DFT results

r2SCAN run on RhRuF6 (space group #148) finished: nearest-neighbour bond length d(Ru–F) = 1.98 Å, nearest-neighbour bond length d(Rh–F) = 2.00 Å
r2SCAN run on KLaTiO4 (space group #129) finished: nearest-neighbour bond length d(Ti–O) = 1.74 Å, nearest-neighbour bond length d(La–O) = 2.35 Å, nearest-neighbour bond length d(K–O) = 2.72 Å
r²SCAN+U run on CsFeF3 (space group C2/c) finished: nearest-neighbour bond length d(Fe–F) = 2.00 Å, nearest-neighbour bond length d(Cs–F) = 3.03 Å
r2SCAN run on Sr2Ca(PO4)2 (space group #166) finished: nearest-neighbour bond length d(P–O) = 1.52 Å, nearest-neighbour bond length d(Sr–O) = 2.36 Å, nearest-neighbour bond length d(Ca–O) = 2.50 Å
r2SCAN run on KLiBeF4 (space group #173) finished: nearest-neighbour bond length d(Be–F) = 1.55 Å, nearest-neighbour bond length d(Li–F) = 1.82 Å, nearest-neighbour bond length d(K–F) = 2.78 Å
r2SCAN run on Hf6Zn6O (space group #227) finished: nearest-neighbour bond length d(Hf–O) = 2.30 Å, smallest zinc–zinc separation d_min = 2.56 Å
r2SCAN run on Zn4MnS5 (space group #156) finished: nearest-neighbour bond length d(Zn–S) = 2.34 Å, nearest-neighbour bond length d(Mn–S) = 2.38 Å
r2SCAN run on PrScO3 (space group Pnma) finished: nearest-neighbour bond length d(Sc–O) = 2.09 Å, nearest-neighbour bond length d(Pr–O) = 2.37 Å
r2SCAN run on BaSrZn2O2Se2 (space group P3m1) finished: nearest-neighbour bond length d(Zn–O) = 1.89 Å, nearest-neighbour bond length d(Sr–O) = 2.45 Å, nearest-neighbour bond length d(Ba–O) = 2.51 Å, nearest-neighbour bond length d(Zn–Se) = 2.53 Å
r2SCAN run on weberite-type Ag2Te2O7 finished: nearest-neighbour bond length d(Te–O) = 1.86 Å, nearest-neighbour bond length d(Ag–O) = 2.31 Å
r²SCAN+U run on MgZnFe4O8 (space group #160) finished: nearest-neighbour bond length d(Fe–O) = 1.91 Å, nearest-neighbour bond length d(Zn–O) = 1.95 Å, nearest-neighbour bond length d(Mg–O) = 2.05 Å
r2SCAN run on NdCrS3 (space group #62) finished: nearest-neighbour bond length d(Cr–S) = 2.37 Å, nearest-neighbour bond length d(Nd–S) = 2.94 Å
r²SCAN+U run on LuWO4 (space group #13) finished: nearest-neighbour bond length d(W–O) = 1.86 Å, nearest-neighbour bond length d(Lu–O) = 2.24 Å
r2SCAN run on V3N2 (space group #167) finished: nearest-neighbour bond length d(V–N) = 1.96 Å
r2SCAN run on Ba3Ca2Si2N6 (space group C2/c) finished: nearest-neighbour bond length d(Si–N) = 1.74 Å, nearest-neighbour bond length d(Ca–N) = 2.36 Å, nearest-neighbour bond length d(Ba–N) = 2.62 Å
r²SCAN+rVV10 run on RbSmTe2 (space group #166) finished: nearest-neighbour bond length d(Sm–Te) = 3.15 Å, nearest-neighbour bond length d(Rb–Te) = 3.62 Å
r²SCAN+rVV10 run on α-zirconium nitride iodide finished: nearest-neighbour bond length d(Zr–N) = 2.14 Å, nearest-neighbour bond length d(Zr–I) = 2.97 Å
r2SCAN run on BaNiS2 (space group P4/nmm) finished: nearest-neighbour bond length d(Ni–S) = 2.30 Å, nearest-neighbour bond length d(Ba–S) = 3.14 Å
r2SCAN run on strontium arsenate (space group #166) finished: nearest-neighbour bond length d(As–O) = 1.68 Å, nearest-neighbour bond length d(Sr–O) = 2.39 Å
r²SCAN+rVV10 run on MgCl2·2H2O (space group #12) finished: nearest-neighbour bond length d(O–H) = 0.97 Å, nearest-neighbour bond length d(Mg–O) = 2.02 Å, nearest-neighbour bond length d(H–Cl) = 2.21 Å
r2SCAN run on Y3O4Br (space group Cmcm) finished: nearest-neighbour bond length d(Y–O) = 2.17 Å, nearest-neighbour bond length d(Y–Br) = 3.21 Å
r2SCAN run on Ba3AlHO4 (space group #62) finished: nearest-neighbour bond length d(Al–O) = 1.76 Å, nearest-neighbour bond length d(Ba–O) = 2.63 Å, nearest-neighbour bond length d(Ba–H) = 2.83 Å
r2SCAN run on Rb2Mg(H2P2O7)2·2H2O (space group #2) finished: nearest-neighbour bond length d(H–O) = 0.98 Å, nearest-neighbour bond length d(P–O) = 1.50 Å, nearest-neighbour bond length d(Mg–O) = 2.04 Å, nearest-neighbour bond length d(Rb–O) = 2.90 Å
r2SCAN run on SrCu4TiO(PO4)4 (space group #90) finished: nearest-neighbour bond length d(P–O) = 1.53 Å, nearest-neighbour bond length d(Ti–O) = 1.70 Å, nearest-neighbour bond length d(Cu–O) = 1.92 Å, nearest-neighbour bond length d(Sr–O) = 2.61 Å